Calculated properties

| formula | case | theory | remark | stable charge across the gap of monolayer WS2 [e] |
|---|---|---|---|---|
| O dangling bond (backed by three Hf) with added H near the interface of amorphous HfO2 on monolayer WS2 | 1.5 Å deep in a-HfO2, measured from interface 2 | HSE06+D3(BJ) | one site in one model; shallow levels aren't counted; a lower structure may be missing | 0.00 |